Calculated properties

| Formula | Space group | Method | Result |
|---|---|---|---|
| Rb2SmErS4 | P2/m | r2SCAN+rVV10 | V/N 27.2 Å3/atom |
| LaNi₄Rh | Cmmm | r2SCAN meta-GGA | La local moment -0.08 Bohr magnetons; Rh local moment 0.36 Bohr magnetons |